Calculated properties

According to PBE+D3(BJ), Sb2O3 (space group P21/c) has a mean distance from Sb to its 3 nearest neighbours of 2.070 Å. According to DFT-PBE, Li4Ca4SbPAs2 (space group Fmm2) has a mean distance from Sb to its 3 nearest neighbours of 2.632 Å.